First-principles data

According to DFT (r2SCAN), Y3MgAl2 (P4/mmm) has a nearest neighbours (Y–Al) of 3.12 Å and a nearest neighbours (Y–Mg) of 3.25 Å.

At the r2SCAN+rVV10 level, AsBr₃O₄Pb₃ (R3m, rhombohedral) shows a nearest neighbours (As–O) of 1.68 Å, a nearest neighbours (Pb–O) of 2.33 Å and a nearest neighbours (Pb–Br) of 3.07 Å.

At the DFT (r2SCAN) level, IrNbV₂ (P4₂/mmc, tetragonal) shows a nearest neighbours (V–V) of 2.40 Å, a nearest neighbours (Nb–Nb) of 2.48 Å and a nearest neighbours (V–Ir) of 2.72 Å.

According to r2SCAN+U, 4H-barium manganite has a nearest neighbours (Mn–O) of 1.90 Å and a nearest neighbours (Ba–O) of 2.82 Å.

At the DFT (r2SCAN) level, Pt₂Sc₄Zn₅ (P2/m, monoclinic) shows a nearest neighbours (Zn–Zn) of 2.52 Å, a nearest neighbours (Pt–Zn) of 2.63 Å and a nearest neighbours (Sc–Pt) of 2.67 Å.

At the DFT (r2SCAN) level, CrPd₃Ti₄ (P4/mmm, tetragonal) shows a nearest neighbours (Ti–Cr) of 2.60 Å and a nearest neighbours (Ti–Pd) of 2.73 Å.

According to r2SCAN+rVV10, CaSe₁₆Ti₈ (P-3m1, trigonal) has a nearest neighbours (Ti–Se) of 2.53 Å and a nearest neighbours (Ca–Se) of 2.89 Å.

At the DFT (r2SCAN) level, Ca₂CuPd₃ (R-3m, rhombohedral) shows a nearest neighbours (Pd–Cu) of 2.62 Å and a nearest neighbours (Ca–Pd) of 3.02 Å.

According to r2SCAN+rVV10, C₁₂H₁₁N₅O (P2₁, monoclinic) has a nearest neighbours (H–N) of 1.01 Å, a nearest neighbours (C–H) of 1.08 Å, a nearest neighbours (C–N) of 1.16 Å, a nearest neighbours (O–N) of 1.38 Å and a nearest neighbours (C–C) of 1.39 Å.

According to r2SCAN+rVV10, Br₃HI₄K₈ (R-3m, rhombohedral) has a nearest neighbours (K–H) of 3.17 Å, a nearest neighbours (K–Br) of 3.27 Å and a nearest neighbours (K–I) of 3.44 Å.

At the r2SCAN+rVV10 level, FeCrTe4 (P2/m) shows a nearest neighbours (Fe–Te) of 2.63 Å and a nearest neighbours (Cr–Te) of 2.68 Å.

According to r2SCAN+rVV10, C₂₀H₃₀N₁₀P₂PtS₂ (P-1, triclinic) has a nearest neighbours (C–H) of 1.08 Å, a nearest neighbours (C–N) of 1.33 Å, a nearest neighbours (C–S) of 1.74 Å, a nearest neighbours (C–P) of 1.85 Å and a nearest neighbours (Pt–P) of 2.28 Å.